Calculated properties

formula  symmetry  case  method  remark  result  experiment
Hf6Sn2As  P-62m  -  PET-OMat-S (machine-learned potential)  -  shear modulus (Hill average) 50.34 GPa; Young's modulus (Hill average) 132.0 GPa; elastic constant C11 184.4 GPa; elastic constant C12 78.89 GPa; elastic constant C13 95.92 GPa; elastic constant C33 140.1 GPa  -
Pd2Au8InSn  P-1  -  AM05  -  computed band gap 0.00 eV  -
CaIr2Pb7  I4/mmm  on the lattice of CaIr2In7  PET-OMat-S (machine-learned potential)  -  shear modulus (Hill average) 23.34 GPa; Young's modulus (Hill average) 65.43 GPa; elastic constant C11 139.3 GPa; elastic constant C12 107.8 GPa; elastic constant C13 95.81 GPa; elastic constant C33 127.9 GPa  -
C7H8O2Te  P-1  +1.5% uniaxial strain along [010], other dimensions held  rVV10  -  energy relative to the unstrained cell 0.205 meV/atom; uniaxial stress, positive in tension 0.396 GPa  -
Zr2TeSe  P-6m2  -  BEEF-vdW  -  volume 22.2 Å³ per atom  -
Mg2Mn2S3Te  Cm  spins 120° spiral  DFT (LDA)  -  magnetic moment 0.00 μB per atom  -
SnSi4  I41/amd  -  GFN1-xTB (tight binding)  -  shear modulus (Hill average) 35.17 GPa; Young's modulus (Hill average) 92.13 GPa; elastic constant C11 134.8 GPa; elastic constant C12 41.73 GPa; elastic constant C13 63.81 GPa; elastic constant C33 118.1 GPa  -
Hg2PoTe  P4/mmm  +3% uniaxial strain along [110]  DFT-PBEsol  -  lowest optical phonon at the zone centre (negative if imaginary) 13.05 cm⁻¹  -
TaRh2Al  P4/mmm  -3% uniaxial strain along [110]  DFT-r2SCAN  -  lattice constant a 2.860 Å; lattice constant c 6.983 Å; density 12.04 g/cm³; mean distance to the nearest neighbour 2.586 Å; shortest distance from Rh to its first shell of neighbours 2.531 Å; longest distance from Rh to its first shell of neighbours 3.154 Å  -
WIr4  I4/m  -  RPA@r2SCAN  -  formation energy -0.19 eV per atom  -
PdCd2  C2/m  -  DFT-r2SCAN  -  density 10.10 g/cm³; mean distance to the nearest neighbour 2.858 Å; lattice constant a 9.072 Å; lattice constant b 4.288 Å; lattice constant c 5.795 Å; β of the conventional cell 105.0 °  -
BaCoZnAl  R3m  +3% biaxial strain in the (11-20) plane  DFT-r2SCAN  -  lattice constant a 4.363 Å; lattice constant c 17.72 Å; density 5.041 g/cm³; mean distance to the nearest neighbour 2.664 Å; shortest distance from Al to its first shell of neighbours 2.464 Å; longest distance from Al to its first shell of neighbours 2.585 Å  -
In2GaAl2BAs6  P1  P1 order with 55% unlike pairs  PET-OMAD-S+D3(BJ) (machine-learned potential)  -  energy relative to the Cm order with 30% unlike pairs 0.347 meV/atom  -
C7H5Br2NO2  P-1  -3% uniaxial strain along [001]  HSE06+D3(BJ)  -  computed smallest direct gap 3.736 eV; hole mass (harmonic mean over directions) 2.563 m_e  -
SrMg6Al2  P4/mmm  -  TM  -  formation energy -0.05 eV per atom  -
Sc4SbTe4  C2/m  -2% uniaxial strain along [001]  HISS  -  density of states within about 0.2 eV of the Fermi level 0.245 states/eV per atom; energy relative to the unstrained cell 2.318 meV/atom; uniaxial stress, positive in tension -1.367 GPa  -
VMnGaC  P-3m1  -  DFT-r2SCAN  -  density of states within about 0.2 eV of the Fermi level 0.458 states/eV per atom; spin polarisation near the Fermi level -31.55 %; largest spin moment on one atom 2.522 μB  -
Sr2RuFeO6  C2/m  +0.5% uniaxial strain along [100]  DFT-PBEsol  doubtful  volume 11.5 Å³ per atom  -
TiO2 (titanium dioxide)  P63/mmc  -  DFT-HSE06  -  density 1.843 g/cm³; mean distance to the nearest neighbour 1.801 Å; lattice constant a 5.884 Å; lattice constant c 9.597 Å; mean distance from the Ti site to its 4 nearest neighbours 1.801 Å  TiO2 (rutile, P42/mnm): density = 4.2 g/cm³ (293 K)
SnPt2S3Se3  P3m1  -1.6% biaxial strain in the (0001) plane  PET-OMat-S+D3(BJ) (machine-learned potential)  doubtful: it relaxed to a cell whose proportions differ from the given one's by over 8%  energy relative to the unstrained cell 5.690 meV/atom; mean in-plane stress, positive in tension -2.829 GPa  -
La3RuSn  Pm-3m  at 4 GPa  DFT-r2SCAN  -  lattice constant a 5.321 Å; density 7.015 g/cm³; mean distance to the nearest neighbour 2.881 Å; shortest distance from Ru to its first shell of neighbours 2.661 Å; longest distance from Ru to its first shell of neighbours 2.661 Å; change in volume -5.993 %  -
Ta2WGe2  P4/mbm  -  DFT-PBEsol  -  formation energy -0.15 eV per atom  -
ReMo2Se4Te2  P3m1  -  TASK  doubtful  largest spin moment on one atom 1.053 μB  -
Sr2Zn4GeSi3  P-4m2  -1% biaxial strain in the (001) plane  DFT-PBEsol  -  density of states within about 0.2 eV of the Fermi level 0.181 states/eV per atom; energy relative to the unstrained cell 1.852 meV/atom; mean in-plane stress, positive in tension -1.579 GPa  -